Simulation summary

| compound | symmetry | system | method | remark | result |
|---|---|---|---|---|---|
| AlCpI2 adsorbed on Al-terminated θ-CuAl2(001) | - | - | r2SCAN+rVV10//rev-vdW-DF2 | the same calculation in rev-vdW-DF2 missed its lab check on binding energies; an adsorbate has partly split | harmonic free energy of adsorption at 10 Pa (200 °C) -0.66 eV; harmonic free energy of adsorption at 10 Pa (300 °C) -0.40 eV; harmonic free energy of adsorption at 10 Pa (400 °C) -0.14 eV |
| BaBi3 | Pm-3m | r2SCAN structure | PBEsol + Boltzmann transport with a constant mean free path | the same calculation in r2SCAN missed its lab check; without dispersion, so weakly bound layers or chains may lie too far apart; the lattice has imaginary phonons at 295 K in one or more functionals | apparent carrier density from the size of the mean Hall coefficient at 295 K 4.08 ×10²² cm⁻³; Hall mobility at 295 K per nm of mean free path 1.12 cm²/(V s) |
| a free-standing (-101) film of 8 cation layers cut from monoclinic (P21/c) HfO2 | - | with 2 H2O taken up on each face per 35 Å² cell | r2SCAN+rVV10 | not checked against measurements | mean bond length in cation layer 1 (counted from the surface, mean of both faces) 2.109 Å; mean bond length in cation layer 2 (counted from the surface, mean of both faces) 2.126 Å; mean bond length in cation layer 3 (counted from the surface, mean of both faces) 2.126 Å; mean bond length in cation layer 4 (counted from the surface, mean of both faces) 2.125 Å |
| AlCl2I adsorbed on Al/Sc-terminated Al3Sc(111) | - | - | detailed balance with unit sticking on RPBE//rev-vdW-DF2 | the same calculation in rev-vdW-DF2 missed its lab check on binding energies; some starts fell apart, so it may be short-lived | log10 of the desorption rate constant in s⁻¹ (200 °C) 4.8; log10 of the desorption rate constant in s⁻¹ (300 °C) 6.8; log10 of the desorption rate constant in s⁻¹ (400 °C) 8.2 |
| indium zinc oxide (amorphous, 1 In per 3 Zn) | - | O atom (bonded to 1 In and 3 Zn; 3.08 Å from the defect) at an O vacancy holding one H (charge +1; as H on metal; the missing O was bonded to 2 In and 2 Zn; nearest metals Zn at 1.8 Å, In at 2.2 Å, In at 2.4 Å, Zn at 2.6 Å and Zn at 3.0 Å) | r2SCAN meta-GGA | such values missed their lab check; a learned potential made the glass | quadrupole coupling C_Q of ¹⁷O 2.50 MHz; field-gradient asymmetry η 0.76 |
| clean (001) face of TiSi2 in the C54 structure | - | C atom (bonded to H, C and S, and to Si of the surface; one of 2 alike) of intact adsorbed thiophene, coverage 0.64 × 10¹⁴ cm⁻² | r2SCAN ΔSCF on r2SCAN+rVV10 geometries | its lab check passed, but had no case like this; the thin slab distorts; the surface is metastable, as it has a lower form | core-level C 1s binding energy (from the Fermi level, calibrated to one measured line) 284.70 eV |
| amorphous Al2O3 between Mo(110) electrodes | - | model's 3 O atoms bonded to two Al and one Mo in the amorphous Al2O3 in a stack | PBEsol on r2SCAN geometries | atoms' shifts narrowly missed their lab check; one small model of the interface; the stack has a lower, rebuilt form; the shift's zero is unsure by a few tenths of an eV | mean initial-state O 1s binding-energy shift (relative to the mean line 3 to 5.5 Å from the metal in the amorphous Al2O3) -0.19 eV; lowest initial-state O 1s binding-energy shift (relative to the mean line 3 to 5.5 Å from the metal in the amorphous Al2O3) -0.26 eV; highest initial-state O 1s binding-energy shift (relative to the mean line 3 to 5.5 Å from the metal in the amorphous Al2O3) -0.06 eV |
| ZnO (space group P63mc) with 2.08% Si occupancy of the Zn sites (8.8×10²⁰ Si atoms per cm³) | - | neutral dopants arranged periodically, fixed undoped r2SCAN cell, without spin-orbit interaction | HSE06 on r2SCAN geometries | not checked against measurements | number of free electrons per dopant 2; calculated band gap of the undoped host 2.513 eV |
| CH4* on CH3-precovered Rh(111), 7.9 CH3 nm⁻² | - | slab area 1.01 × 10⁻¹⁴ cm² per cell | rev-vdW-DF2 | the search may have missed a lower arrangement of the layer | net Bader charge on the adsorbate -0.01 e; work function change on adsorption -0.02 eV; highest harmonic wavenumber of the adsorbate 3059 cm-1 |
| V_Mo–H_ad complex (V = vanadium) in free-standing ML 2H-MoTe2 | - | - | HSE06 hybrid DFT | the same atoms are lower as another defect; a hybrid suits the metal reservoir poorly; a lower bound, as the guest's own compounds aren't counted; not checked against measurements | formation energy when neutral (Mo-rich, with V from bcc V and H from H2 gas) 0.60 eV; formation energy when neutral (Te-rich, with V from bcc V and H from H2 gas) -0.40 eV |
| dangling bond on a silicon atom with two Si and one O nearest neighbors, in the vicinity of the interface of the Si(001)/SiO2/Hf0.5Zr0.5O2 stack | - | 0.5 Å into the Si from interface 4, the lower (001) face of Si against SiO2, total charge 0, reaction: Si• + H2 → Si-H + H | HISS + transition-state theory with a kT/h prefactor | one path at one site in one model; the released atom ends up bonded, not free; the same calculation in HSE06 missed its lab check | log10 of the zero-point-corrected forward rate per second (at 125 °C) 2.2; log10 of the zero-point-corrected forward rate per second (at 400 °C) 6.8; log10 of the zero-point-corrected reverse rate per second (at 125 °C) -3.1; log10 of the zero-point-corrected reverse rate per second (at 400 °C) 3.6 |
| yttrium and tantalum co-doped HfO2, monoclinic P21/c polymorph, 3.12% and 3.12% of cation sites respectively | - | fully relaxed, single Hf30YTaO64 SQS | r2SCAN+rVV10 | - | mean static permittivity (at fixed strain) 17.6; lowest principal static permittivity (at fixed strain) 14.3; middle principal static permittivity (at fixed strain) 18.3; highest principal static permittivity (at fixed strain) 20.0 |
| gaseous GeHBr | - | name: bromogermylene | binary-encounter-Bethe (BEB) theory on Hartree-Fock orbitals with an ωB97M-V threshold | not checked against measurements | electron-impact ionization rate coefficient (Maxwellian electrons, kT = 2 eV) 3.9e-16 m³/s; electron-impact ionization rate coefficient (Maxwellian electrons, kT = 3 eV) 2.9e-15 m³/s; electron-impact ionization rate coefficient (Maxwellian electrons, kT = 5 eV) 1.7e-14 m³/s; electron-impact ionization rate coefficient (Maxwellian electrons, kT = 10 eV) 7.3e-14 m³/s |
| M-phase (P21/c) Hf0.5Zr0.5O2 (-111) film with 5 layers of metal ions and vacuum on both sides | - | Hf and Zr occupying alternate planes, +1.5% equibiaxial strain, adsorbate-free | r2SCAN+rVV10 | not checked against measurements | spacing between cation layers 1 and 2 (counted from the surface, mean of both faces) 3.131 Å; spacing between cation layers 2 and 3 (counted from the surface, mean of both faces) 3.119 Å |
| clean molybdenum (110) surface | - | reaction Si(nPr)(OMe)3 → SiC5H13O2* + CH2O* + H* (in which further bonds part too; Si(nPr)(OMe)3 = trimethoxy(propyl)silane), cell footprint 1.12 nm², gas pressure set to 10 Pa | transition-state theory on r2SCAN+rVV10 | this method missed its lab check on sticking probabilities; other bonds change too; the adsorbed molecule has a nearly broken bond; with estimated vibrations | log10 of the net rate per site in s⁻¹, ignoring competing reactions (150 °C) 4.3; log10 of the net rate per site in s⁻¹, ignoring competing reactions (250 °C) 4.3; log10 of the net rate per site in s⁻¹, ignoring competing reactions (350 °C) 4.2; log10 of the net rate per site in s⁻¹, ignoring competing reactions (450 °C) 4.2 |
| V_O defect in amorphous InGaZnO4 with a low density of 5.53 g/cm³ | - | model 3 (168 atoms/cell), Fermi level at EC, reservoir ½O2 | HSE06 (relaxed in HSE06) | a learned potential made the glass; not checked against measurements; corrected for the glass's own relaxation | lowest formation energy plus long-range migration barrier (charge +2) 3.80 eV |